First-principles data

C54-titanium disilicide, iridium substituting for silicon (IrSi), substituted fraction x = 1/24 | r2SCAN meta-GGA | density of states within about 0.4 eV of the Fermi energy: 0.402 states/eV per atom
In3Te4 (R-3m, no. 166), antimony substituting for indium (SbIn) (site 1 of 2), substituted fraction x = 1/12 | r2SCAN meta-GGA | density of states within about 0.4 eV of the Fermi energy: 0.264 states/eV per atom
Rh5GaS8 (F222), neutral H interstitial, 28-atom cell | HSE06 hybrid DFT | density of states within about 0.4 eV of the Fermi energy: 0.247 states/eV per atom
La3GaO (C2/m, no. 12), neutral oxygen vacancy (VO), 30 atoms per supercell | DFT-LDA | density of states within about 0.4 eV of the Fermi energy: 0.995 states/eV per atom